HfO2 [Pca21], C on O's site next to Ti on Hf's site, charge +1, spin 1/2, on the O site with 3 Hf at a mean 2.10 Å, about C1 symmetry, nucleus: Hf with 7 O at 2.09 to 2.27 Å, 3.11 Å from the atom with the most spin; DD-PBE0 on HSE06 geometries (remark: this charge is never the stable one; the electron may be partly the host's own); Voronoi spin population of the atom 0.009 electrons
4H-carborundum [P63mc, #186], antisite Si on the C sublattice next to a vanadium substitutional on Si, 4H polytype, charge -1, spin 1, on the quasi-cubic site of C and the quasi-cubic site of Si, about C3v symmetry, nucleus: Si with 4 C at 1.89 to 1.91 Å, 4.33 Å from the atom with the most spin; r²SCAN on HSE06 geometries; Voronoi spin population of the atom 0.006 electrons
HfZrO4 [Pc], Al on Hf's site next to Ti on Hf's site, polar orthorhombic phase, Hf and Zr in alternate (001) planes, charge -2, spin 1/2, about C1 symmetry, nucleus: Hf with 7 O at 2.01 to 2.32 Å, 3.77 Å from the atom with the most spin; HSE06 hybrid DFT; Voronoi spin population of the atom 0.002 electrons; d-projected spin magnetization within the atom's PAW sphere 0.002 electrons
diamond cubic Si [Fd-3m], Au on Si's site next to interstitial Mn, charge 0, spin 2, about Cs symmetry, nucleus: Si with 4 Si at 2.33 to 2.36 Å, 4.83 Å from the atom with the most spin, mean of 2 alike; PBEsol on HSE06 geometries (remark: sensitive to the k-mesh); Voronoi spin population of the atom 0.034 electrons
zinc-blende GaP [F-43m], Zn on Ga's site next to Zn on Ga's site, charge -1, spin 1/2, about C2v symmetry, nucleus: P with 4 Ga at 2.36 to 2.38 Å, 7.7 Å from the atom with the most spin, mean of 2 alike; HSE06 hybrid DFT (remark: probably depends on the cell's size); Voronoi spin population of the atom 0.026 electrons; s-orbital spin population in the atom's PAW sphere 0.001 electrons; p contribution to the site's PAW-sphere spin magnetisation 0.017 electrons
rutile tin(IV) oxide [P42/mnm, #136], In substitutional on Sn, charge 0, spin 1/2, about Cs symmetry, nucleus: Sn with 6 O at 2.01 to 2.17 Å, 2.17 Å from the atom with the most spin; r²SCAN on HSE06 geometries; Voronoi spin population of the atom -0.007 electrons
α-aluminum(III) oxide, Y substitutional on Al next to a native O interstitial, charge +1, spin 1/2, about C1 symmetry, nucleus: Y with 10 O at 2.02 to 3.05 Å, part of the defect, 2.45 Å from the atom with the most spin; HSE06 hybrid DFT; Voronoi spin population of the atom -0.005 electrons; s-orbital spin population in the atom's PAW sphere -0.001 electrons; p contribution to the site's PAW-sphere spin magnetisation -0.005 electrons; d-projected spin magnetization within the atom's PAW sphere -0.008 electrons; f-orbital spin population in the atom's PAW sphere 0.002 electrons
wurtzite aluminium nitride [P63mc, #186], C substitutional on N next to an O substitutional on N, charge -1, spin 1/2, about Cs symmetry, nucleus: C with 4 Al at 1.89 to 1.90 Å, part of the defect, 3.57 Å from the atom with the most spin; PBEsol on HSE06 geometries (remark: this charge is never the stable one); Voronoi spin population of the atom 0.005 electrons
beta-trisilicon tetranitride, Ag substitutional on Si, charge +1, spin 2, about Cs symmetry, nucleus: Si with 4 N at 1.71 to 1.74 Å, 4.14 Å from the atom with the most spin, mean of 2 alike; r²SCAN on HSE06 geometries (remark: the ground state is unsure); Voronoi spin population of the atom 0.003 electrons
monoclinic ZrO2 [P21/c], Hf on Zr's site next to Y on Zr's site, charge +1, spin 1, about C1 symmetry, nucleus: Hf with 7 O at 2.04 to 2.26 Å, part of the defect, 3.83 Å from the atom with the most spin; PBEsol on HSE06 geometries; Voronoi spin population of the atom 0.000 electrons
diamond-cubic germanium [Fd-3m, #227], Mn in an interstitial position, at the measured lattice, charge +2, spin 5/2, about Td symmetry, nucleus: Mn with 10 Ge at 2.57 to 2.88 Å, part of the defect and with the most spin; PBEsol on HSE06 geometries; Voronoi spin population of the atom 3.812 electrons
tetragonal HfSiO4 (hafnium(IV) silicate) [I41/amd, #141], Ti substitutional on Hf, charge +1, spin 1/2, about C1 symmetry, nucleus: Si with 4 O at 1.61 to 1.67 Å, 1.67 Å from the atom with the most spin; PBEsol on HSE06 geometries; Voronoi spin population of the atom -0.005 electrons